First-principles data

Formula  Case  Method  Remark  Bader charge of Hf (ground state) [e]  Bader charge of Hf (with the core hole, counting its charge) [e]
bare monoclinic HfO2(-111)  surface Hf atom (bonded to 6 O, and to O of the adsorbate; 1.3 Å below the adsorbate-free surface's top heavy atom) beside intact adsorbed CF3COOH, coverage 0.76 per nm²  r²SCAN on r²SCAN+rVV10 geometries  at best metastable, as a reacted form is lower; a bond of the surface opens  2.64  2.79